DFT results

Compound, Case, Method, Remark, Result
OH-terminated α-cristobalite SiO2(101) with 4.9 OH nm⁻² as single silanols, "reaction O-SiH3* + MeNH2 → O-SiH2(NHMe)* + H2 (co-reactant's ligand exchange; following O-H* + SiH3(NiPr2) → O-SiH3* + HNiPr2; the grafted Si is bonded to one O of the surface), 1.63 nm² supercell", transition-state theory on RPBE//r2SCAN+rVV10, r2SCAN+rVV10 missed its lab check on barriers; a higher saddle may lie on the way, "log10 of the rate constant of crossing the barrier in s⁻¹ (from the adsorbed state, 300 °C) -0.5; log10 of the rate constant of crossing the barrier in s⁻¹ (from the adsorbed state, 400 °C) 1.1"
β-Si3N4(0001) with 6.0 NH2 and 6.0 NH per nm², "reaction N-H* + Ta(OEt)5 → N-Ta(OEt)4* + EtOH (first ligand exchange), 1.50 nm² cell", transition-state theory on HSE06-D3(BJ)//r2SCAN+rVV10 with a ωB97M-V cluster correction, r2SCAN+rVV10 missed its lab check on barriers; the products lie above the transition state, "log10 of the rate constant of crossing the barrier in s⁻¹ (from the adsorbed state, 100 °C) 1.4; log10 of the rate constant of crossing the barrier in s⁻¹ (from the adsorbed state, 200 °C) 3.8; log10 of the rate constant of crossing the barrier in s⁻¹ (from the adsorbed state, 300 °C) 5.4; log10 of the rate constant of crossing the barrier in s⁻¹ (from the adsorbed state, 400 °C) 6.5"